Calculated properties

* InGeTe3 in P-31m, ultrathin sheet, number of layers: 2: HSE06+D3(BJ) calculated electronic band gap 1.4 eV
* Zr2VSe6 in R-3: rVV10 calculated electronic band gap 0.0 eV
* B2 ScIr(110) surface, thickness t = 11.3 Å: r2SCAN+rVV10 calculated electronic band gap 0.0 eV
* Sc2RuNi in Fm-3m: PBEsol calculated electronic band gap 0.0 eV
* Ta2NbGe2 in P4/mbm: PBEsol+DMFT calculated electronic band gap 0.0 eV
* AsP3 in P-1: rVV10 (remark: doubtful: so small a gap may close between the k-points) calculated electronic band gap 0.0 eV
* CaCoPdGe2 in I-4m2: r2SCAN calculated electronic band gap 0.0 eV
* beta-lead dioxide(001) surface in P4_2/mnm, thickness t = 8.5 Å: optPBE-vdW calculated electronic band gap 0.0 eV [experimental value: bulk PbO2 (β, P42/mnm): optical gap 1.7 eV]
* Sr5S4Se in C2/m, (100) surface, 18.4 Å film: HSEsol calculated electronic band gap 1.7 eV
* CaTi2WO8(010) surface in C2/m, thickness t = 9.6 Å: HSE06 calculated electronic band gap 3.2 eV
* CoCu3Al6 in P3m1, (11-20) surface, 8.1 Å film: HISS calculated electronic band gap 0.0 eV
* TiAl12 in Im-3: r2SCAN calculated electronic band gap 0.0 eV